First-principles data

| crystal | space group | case | theory | remark | formation energy from the elements [eV/atom] |
|---|---|---|---|---|---|
| Mo₂LaSbO₉ | C2/c, No. 15 | - | r²SCAN | - | -2.39 |
| AgC₄NH₃I | P1̄, No. 2 | - | r2SCAN+rVV10 | - | -0.04 |
| Ru₀.₂₅Re₀.₇₅ | P6₃/mmc, No. 194 | statistically disordered mixed crystal | r²SCAN | - | -0.04 |
| Y₅GeSn₃ | Cmce, No. 64 | statistically disordered mixed crystal | r²SCAN | The cell didn't keep the structure that is given, since it was strained by 4%, so its values are those of a distorted form | -0.90 |
| Al₇S₁₀ | R32, No. 155 | - | r²SCAN | - | -1.21 |
| La0.5Sr0.5Rh2Ge2 | I4/mmm | random alloy | r²SCAN | - | -0.91 |
| Zr₀.₆₂₅Nb₀.₃₇₅O₂ | P2₁/c, No. 14 | statistically disordered mixed crystal | r²SCAN | - | -3.34 |
| Ni2Si0.75Fe0.25O4 | Fd-3m | random alloy | r2SCAN+U | - | -1.86 |